Simulation summary

According to PBEsol+U, cubic VInF3 in Pm-3m, cubic ((111) biaxial strain, ε∥ = -3%, ε⊥ = 0) has a maximum site-projected spin moment of 2.694 Bohr magnetons, a strain energy of 14.96 meV per atom and an average in-plane normal stress (+ tensile, − compressive) of -5.942 GPa.

At the r2SCAN+SOC level, Mg2NiO3 in Immm (-1.5% uniaxial strain along [100]) shows a maximum site-projected spin moment of 1.614 Bohr magnetons and a largest absolute orbital contribution to an atom's magnetic moment of 0.077 Bohr magnetons.

According to r²SCAN, TiAu3 in Pm-3m (remark: doubtful) has a maximum site-projected spin moment of 1.451 Bohr magnetons.

At the r²SCAN level, CaCoS2O8 in C2/m shows a maximum site-projected spin moment of 2.655 Bohr magnetons.

According to HSE12, cubic Ba2RuAlO6 in Fm-3m, cubic (+4.5% [110]/[001] shear strain) (remark: not the ground state) has a maximum site-projected spin moment of 1.813 Bohr magnetons, a strain energy of 10.86 meV per atom and a shearing stress (τ) of 6.396 GPa.

According to M06-SX, tetragonal BaMnSn in P4/nmm, tetragonal has a maximum site-projected spin moment of 4.444 Bohr magnetons.

According to SOGGA, hexagonal CsNdS2 in P63/mmc, hexagonal has a maximum site-projected spin moment of 2.904 Bohr magnetons.

At the LDA+U level, monoclinic CuF3 in C2/m, monoclinic (-2.4% isotropic strain within the (001) plane) shows a maximum site-projected spin moment of 1.083 Bohr magnetons.

At the BLYP level, trigonal Sr2CoZnO2Se2 in P3m1, trigonal (remark: not the ground state) shows a maximum site-projected spin moment of 2.431 Bohr magnetons.

According to HSE06, trigonal CoCu2In2 in P3m1, trigonal (P = 8 GPa) (remark: doubtful) has a maximum site-projected spin moment of 1.935 Bohr magnetons.

According to HSE06, monoclinic WTi2O6 in C2, monoclinic has a maximum site-projected spin moment of 0.773 Bohr magnetons.

At the r²SCAN level, triclinic Cu3As2O8 in P-1, triclinic (remark: not the ground state) shows a maximum site-projected spin moment of 0.723 Bohr magnetons.

At the HSE06 level, monoclinic Cs4IrO4 in C2/m, monoclinic shows a maximum site-projected spin moment of 1.430 Bohr magnetons.

At the HSE06 level, hexagonal PuCl3 in P63/m, hexagonal shows a maximum site-projected spin moment of 4.780 Bohr magnetons.

At the r2SCAN0 level, KGdTe2 in R-3m (+1.6% uniaxial strain along [0001]) shows a maximum site-projected spin moment of 6.856 Bohr magnetons.

At the GGA-PBEsol level, tetragonal AgCuAsO4 in I-4, tetragonal (+3% [100]/[001] shear strain) shows a maximum site-projected spin moment of 0.508 Bohr magnetons, a strain energy of 0.839 meV per atom and a shearing stress (τ) of 0.680 GPa.

At the SCAN+rVV10 level, hexagonal Cd2MnS3 in P63mc, hexagonal (at the lattice parameters of Cd2ZnS3) shows a maximum site-projected spin moment of 4.433 Bohr magnetons.

According to HSE06+D3(BJ), monoclinic OsHCl6 in C2/m, monoclinic (P = 2 GPa) has a maximum site-projected spin moment of 2.000 Bohr magnetons.

At the r2SCAN+rVV10 level, rhombohedral FrOsF6 in R-3m, rhombohedral shows a maximum site-projected spin moment of 1.671 Bohr magnetons.

According to HSE12, Cs2KCuF6 in Fm-3m has a maximum site-projected spin moment of 1.352 Bohr magnetons.

At the optB86b-vdW level, Mg2Sc2MoWO8 in C2/m (remark: not the ground state; doubtful: the run may have ended in a false, metastable or unconverged electronic or spin state) shows a maximum site-projected spin moment of 0.043 Bohr magnetons.

According to HSE06, tetragonal Ba2Fe2OSe2F2 in I4/mmm, tetragonal has a maximum site-projected spin moment of 3.540 Bohr magnetons.

At the vdW-DF level, cubic Ni4SnSiO8 in F-43m, cubic (P = 8 GPa) shows a maximum site-projected spin moment of 1.563 Bohr magnetons.

According to vdW-DF-cx, BaSr2NiS4 in C2/c (remark: not the ground state) has a maximum site-projected spin moment of 1.000 Bohr magnetons.

According to HSE06, orthorhombic Rb2VI3F in Immm, orthorhombic has a maximum site-projected spin moment of 2.458 Bohr magnetons.

According to PBEsol+U, orthorhombic MgVO3 in Cmcm, orthorhombic (uniaxially strained by -3% along [001], zero transverse strain) has a maximum site-projected spin moment of 1.032 Bohr magnetons.

According to LDA+U, La2InFeO6 in R-3 (remark: not the ground state) has a maximum site-projected spin moment of 4.238 Bohr magnetons.

At the r2SCAN+rVV10 level, BaMnSO in P21/m (on the lattice of BaCoSO) shows a maximum site-projected spin moment of 3.873 Bohr magnetons.

According to r2SCAN+rVV10, rhombohedral CaLa2VO6 in R-3, rhombohedral has a maximum site-projected spin moment of 0.925 Bohr magnetons.

According to GGA-PBEsol, WVTe4 in P-6m2 has a maximum site-projected spin moment of 1.269 Bohr magnetons.

At the HSE06 level, tetragonal LiMn2GaO4 in I-42m, tetragonal (remark: not the ground state) shows a maximum site-projected spin moment of 4.266 Bohr magnetons.

At the HSE06 level, rhombohedral MnAlO3 in R-3, rhombohedral (remark: not the ground state) shows a maximum site-projected spin moment of 3.756 Bohr magnetons.